Computed values

We ran PBEsol on InGaTe2 (space group R-3m) and found that its (ρλ)_ab is 11.86 10⁻¹⁶ Ω m² and its c-axis resistivity–mean free path product is 12.77 10⁻¹⁶ Ω m².

When Ti2N (space group R-3m) is calculated with PBE, the (ρλ)_ab is 10.14 10⁻¹⁶ Ω m² and the c-axis resistivity–mean free path product is 7.049 10⁻¹⁶ Ω m².

When AlB2-type B2Ta is calculated with PBE, the (ρλ)_ab is 5.938 10⁻¹⁶ Ω m² and the c-axis resistivity–mean free path product is 5.600 10⁻¹⁶ Ω m².

We ran PBEsol on TaRhCo2 (space group P4/mmm) and found that its (ρλ)_ab is 9.864 10⁻¹⁶ Ω m² and its c-axis resistivity–mean free path product is 9.161 10⁻¹⁶ Ω m².

We ran PBEsol on tetragonal intermetallic Mo2RuCu (space group P4mm) (on the lattice of Ti2RuCu) and found that its (ρλ)_ab is 9.561 10⁻¹⁶ Ω m² and its c-axis resistivity–mean free path product is 10.33 10⁻¹⁶ Ω m².

When tetragonal TaVN (tantalum vanadium nitride) (space group P4/nmm) is calculated with PBEsol, the (ρλ)_ab is 8.618 10⁻¹⁶ Ω m², the c-axis resistivity–mean free path product is 21.81 10⁻¹⁶ Ω m², the νH is 0.268, the longitudinal acoustic velocity (polycrystalline average) is 6.609 km/s, the vt (polycrystal) is 3.719 km/s and the Debye temperature derived from elastic moduli is 547.8 K.

When hexagonal intermetallic Pd2CoNi (space group P-6m2) is calculated with PBEsol, the (ρλ)_ab is 6.203 10⁻¹⁶ Ω m² and the c-axis resistivity–mean free path product is 7.794 10⁻¹⁶ Ω m².

When L11 CuPt (at 12 GPa) is calculated with LDA, the (ρλ)_ab is 6.365 10⁻¹⁶ Ω m² and the c-axis resistivity–mean free path product is 13.69 10⁻¹⁶ Ω m².

When hexagonal intermetallic RhCd (space group P63/mmc) is calculated with PBEsol, the (ρλ)_ab is 21.38 10⁻¹⁶ Ω m² and the c-axis resistivity–mean free path product is 4.225 10⁻¹⁶ Ω m².

When δ′-NNb is calculated with PBE, the (ρλ)_ab is 25.58 10⁻¹⁶ Ω m² and the c-axis resistivity–mean free path product is 17.11 10⁻¹⁶ Ω m².

We ran PBEsol on NiAs-type NiTe (space group P63/mmc) and found that its (ρλ)_ab is 9.536 10⁻¹⁶ Ω m² and its c-axis resistivity–mean free path product is 6.147 10⁻¹⁶ Ω m².

We ran PBEsol on tetragonal intermetallic TaAgCo2 (space group P4/mmm) and found that its (ρλ)_ab is 34.32 10⁻¹⁶ Ω m², its c-axis resistivity–mean free path product is 52.76 10⁻¹⁶ Ω m², its νH is 0.298, its longitudinal acoustic velocity (polycrystalline average) is 5.398 km/s, its vt (polycrystal) is 2.894 km/s and its Debye temperature derived from elastic moduli is 408.2 K.

We ran PBEsol on TaW2CN2 (space group P-6m2) and found that its (ρλ)_ab is 11.89 10⁻¹⁶ Ω m², its c-axis resistivity–mean free path product is 12.54 10⁻¹⁶ Ω m², its νH is 0.235, its longitudinal acoustic velocity (polycrystalline average) is 6.818 km/s, its vt (polycrystal) is 4.012 km/s and its Debye temperature derived from elastic moduli is 607.8 K.

We ran PBEsol on tetragonal NiCoSi2 (nickel cobalt silicide) (space group P4/mmm) and found that its (ρλ)_ab is 8.166 10⁻¹⁶ Ω m² and its c-axis resistivity–mean free path product is 10.52 10⁻¹⁶ Ω m².

We ran PBEsol on tetragonal intermetallic LuAu2 (space group I4/mmm) and found that its (ρλ)_ab is 15.89 10⁻¹⁶ Ω m² and its c-axis resistivity–mean free path product is 14.19 10⁻¹⁶ Ω m².

We ran PBE on rhombohedral TiTaB2 (titanium tantalum boride) (space group R-3m) and found that its (ρλ)_ab is 9.018 10⁻¹⁶ Ω m² and its c-axis resistivity–mean free path product is 8.965 10⁻¹⁶ Ω m².

When trigonal intermetallic CoMnNi (space group P3m1) is calculated with PBEsol (remark: doubtful), the (ρλ)_ab is 3.546 10⁻¹⁶ Ω m² and the c-axis resistivity–mean free path product is 6.601 10⁻¹⁶ Ω m².

When γ-CMo (space group P-6m2) (at 6 GPa) is calculated with PBE, the (ρλ)_ab is 15.37 10⁻¹⁶ Ω m² and the c-axis resistivity–mean free path product is 18.69 10⁻¹⁶ Ω m².

When hexagonal TaPbSe2 (tantalum lead selenide) (space group P-6m2) (at 4 GPa) is calculated with PBEsol, the (ρλ)_ab is 13.39 10⁻¹⁶ Ω m² and the c-axis resistivity–mean free path product is 53.41 10⁻¹⁶ Ω m².

We ran PBE on niccolite (AsNi) and found that its (ρλ)_ab is 8.365 10⁻¹⁶ Ω m² and its c-axis resistivity–mean free path product is 7.789 10⁻¹⁶ Ω m².

When trigonal intermetallic AgCuSn2 (space group P-3m1) is calculated with PBE, the (ρλ)_ab is 9.152 10⁻¹⁶ Ω m² and the c-axis resistivity–mean free path product is 13.67 10⁻¹⁶ Ω m².

We ran PBEsol on InAuPdSn (space group P3m1) and found that its (ρλ)_ab is 8.204 10⁻¹⁶ Ω m² and its c-axis resistivity–mean free path product is 13.57 10⁻¹⁶ Ω m².

When tetragonal intermetallic FeCo2Ni (space group P4/mmm) is calculated with PBE, the (ρλ)_ab is 7.121 10⁻¹⁶ Ω m² and the c-axis resistivity–mean free path product is 6.125 10⁻¹⁶ Ω m².

We ran PBE on trigonal CHfNZr (space group P3m1) (on the lattice of HfMoCN) and found that its (ρλ)_ab is 15.94 10⁻¹⁶ Ω m² and its c-axis resistivity–mean free path product is 7.518 10⁻¹⁶ Ω m².

When NaBi (space group P4/mmm) is calculated with vdW-DF2, the (ρλ)_ab is 10.48 10⁻¹⁶ Ω m² and the c-axis resistivity–mean free path product is 27.38 10⁻¹⁶ Ω m².

We ran LDA on WSi (space group P-6m2) and found that its (ρλ)_ab is 20.62 10⁻¹⁶ Ω m² and its c-axis resistivity–mean free path product is 13.72 10⁻¹⁶ Ω m².

When MoSiC2 (space group R3m) is calculated with PBEsol, the (ρλ)_ab is 15.06 10⁻¹⁶ Ω m² and the c-axis resistivity–mean free path product is 38.38 10⁻¹⁶ Ω m².

When tetragonal intermetallic IrCu (space group P4/mmm) is calculated with LDA (VWN), the (ρλ)_ab is 4.018 10⁻¹⁶ Ω m² and the c-axis resistivity–mean free path product is 5.425 10⁻¹⁶ Ω m².

When AlB2-type VB2 (space group P6/mmm) is calculated with PBEsol, the (ρλ)_ab is 7.621 10⁻¹⁶ Ω m² and the c-axis resistivity–mean free path product is 6.270 10⁻¹⁶ Ω m².

We ran PBEsol on PtCu2 (space group P-3m1) (on the lattice of PtNi2) and found that its (ρλ)_ab is 7.090 10⁻¹⁶ Ω m² and its c-axis resistivity–mean free path product is 10.27 10⁻¹⁶ Ω m².